We ran r2SCAN+rVV10 on a surface Ti atom (bonded to H and 9 Ti, and to C of the adsorbate; 0.1 Å above the adsorbate-free surface's top heavy atom) beside reacted SiMe3(NMe2) (split into C5H14NSi (on Ti) and H (on Ti)) on pristine Ti(0001) (coverage 0.84 per nm²) (remark: other products may be lower) and found that its bond length d(Ti-H) is 1.96 Å, its smallest bond length d(Ti–Ti) is 2.78 Å, its max. Ti-Ti bond distance is 2.98 Å and its surface–adsorbate Ti–C bond length is 2.44 Å.